DFT results

Sb2SSeTe (space group R3m); PBE+D3(BJ); calculated smallest direct gap 0.582 eV
InAlSb2(11-20) (space group R3m), 6.8 Å thin film; HSE06@PBE; calculated smallest direct gap 0.883 eV